| Crystal | Space group | Theory | Result |
|---|---|---|---|
| Sc3MnFe8 | R3m | r2SCAN | field gradient Vzz (Mn) -0.10 ×10²¹ V/m²; field gradient's asymmetry (Mn) 0.00; quadrupole coupling size (Mn) 0.781 MHz; highest NQR line (Mn) 0.234 MHz |
| Lu6Cu23 | Fm-3m | r2SCAN | field gradient Vzz (Lu) 7.50 ×10²¹ V/m²; field gradient's asymmetry (Lu) 0.00; quadrupole coupling size (Lu) 633 MHz; highest NQR line (Lu) 136 MHz |
| SrAgP | P63/mmc | r2SCAN | field gradient Vzz (P) -3.54 ×10²¹ V/m²; field gradient's asymmetry (P) 0.00 |
| Fr2NaNpCl6 | Fm-3m | r²SCAN+U | field gradient Vzz (Cl) 2.87 ×10²¹ V/m²; field gradient's asymmetry (Cl) 0.07; quadrupole coupling size (Cl) 5.67 MHz; highest NQR line (Cl) 2.84 MHz |
| Ti3CuAl2C | Fd-3m | r2SCAN | field gradient Vzz (Ti) -7.05 ×10²¹ V/m²; field gradient's asymmetry (Ti) 0.08; quadrupole coupling size (Ti) 42.1 MHz; highest NQR line (Ti) 9.02 MHz; field gradient Vzz (Cu) 0.16 ×10²¹ V/m²; field gradient's asymmetry (Cu) 0.00 |
| LaAgAu4Ga2 | R-3m | r2SCAN | field gradient Vzz (La) 0.76 ×10²¹ V/m²; field gradient's asymmetry (La) 0.00; quadrupole coupling size (La) 3.79 MHz; highest NQR line (La) 0.811 MHz; field gradient Vzz (Ag) 2.57 ×10²¹ V/m²; field gradient's asymmetry (Ag) 0.00 |
| CaFeB4 | Pbam | r2SCAN | field gradient Vzz (Ca) -0.85 ×10²¹ V/m²; field gradient's asymmetry (Ca) 0.53; quadrupole coupling size (Ca) 0.840 MHz; highest NQR line (Ca) 0.175 MHz; field gradient Vzz (Fe) 4.31 ×10²¹ V/m²; field gradient's asymmetry (Fe) 0.98 |
| Ag2NiRhF8 | P2/m | r²SCAN+U | field gradient Vzz (Ag) -5.65 ×10²¹ V/m²; field gradient's asymmetry (Ag) 0.98; field gradient Vzz (Ni) -6.50 ×10²¹ V/m²; field gradient's asymmetry (Ni) 0.06; quadrupole coupling size (Ni) 25.5 MHz; highest NQR line (Ni) 12.7 MHz |